First-principles data

When the reaction Ir(EtCp)(cod)* → Ir(cyclo[CCH2CH2CHCHCH2CH2CH])(EtCp)* + H* on Ir(211) precovered with 5.5 H per nm² (1.82 nm² cell, cod: 1,5-cyclooctadiene) is calculated with RPBE//rev-vdW-DF2 (remark: an adsorbate's ring lies on the surface, and has nearly left its metal; the barrier may be far too high, as the path may not begin at the reactant's lowest pose; the reactant is unbound in this method, so this means little), the energy barrier for the surface reaction from the adsorbed initial state is 0.69 eV.